Computed values

The fluorine–fluorine complex (FO–FO) in alpha-Al<sub>2</sub>O<sub>3</sub> (space group R-3c, no. 167) (charge -2, atom: F with 3 Al at 1.77 to 2.31 Å, 1 F at 2.13 Å and 3 O at 2.18 to 2.27 Å, part of the defect) was studied in PBEsol ΔSCF on r2SCAN geometries (remark: such values missed their lab check, which had only other elements), where its F 1s core-level binding energy shift relative to substitutional F on the O site in charge state +1 equals -4.38 eV.